Calculated properties

clean InAs(001)-(2×4)β2, reaction H2S(g) → SH* + H* (dissociative adsorption) at the two atoms of one dimer (bare As and bare As), the dimer is a top one, 2.96 nm² cell
functional: r²SCAN+rVV10
formed S-As bond length in the final state (FS): 2.32 Å
formed H-As bond length in the final state (FS): 1.51 Å